Calculated properties

Lu at the Sc position (Lu(Sc)) (site 3 of 3) in Sc₅AsTe₅ (C2/m) (site fraction 1/20) was studied in WC, where its density of states within about 0.4 eV of the Fermi level equals 0.397 states/eV per atom.

Within N12-SX, Pb at the Sn position (Pb(Sn)) in Ruddlesden–Popper Ba₃Sn₂O₇ (site fraction 1/4) is found to have a calculated widest gap near the Fermi level of 2.772 eV and a calculated gap between filled and empty levels of 2.772 eV.

Within mBEEF, a neutral vacant S site (Vac(S)) (site 1 of 2) in La₈P₄S₃ (C2/m) (periodic cell with 30 atoms) is found to have a density of states within about 0.4 eV of the Fermi level of 0.634 states/eV per atom.

Within HSE, a (100)-oriented film of TaW₄Mo₄ (thickness ≈ 10 Å, indices referred to the ordered cell, Ti substituted for the outermost Mo) is found to have a work function of 3.67 eV.